CdPt2Cr (P4/mmm, #123), +2.4% [110] uniaxial strain
functional: MACE-MPA-0 (machine-learned potential)
atomic volume: 16.2 Å³ per atom

Al5Ni3Pt2 (C2/m, #12), (001) plane strained biaxially by +3%, remaining dimensions unchanged
functional: HSE
density of states N(E) averaged over approximately EF ± 0.2 eV: 0.299 states/eV per atom
strain-induced change in total energy: 28.39 meV per atom
mean in-plane stress (negative in compression): 10.81 GPa

Cd2SSe (P3m1, #156), shear strain of +2.25% between the [11-20] and [1-100] directions
functional: GGA-PBEsol
harmonic average of the effective mass of holes over crystal directions: 0.233 m₀
strain-induced change in total energy: 0.633 meV per atom
stress in shear: 0.345 GPa

In3Ga4Sb4As3 (R3m), +2.4% biaxial strain in the (0001) plane
functional: GGA-PBEsol
strain-induced change in total energy: 10.06 meV per atom
mean in-plane stress (negative in compression): 2.312 GPa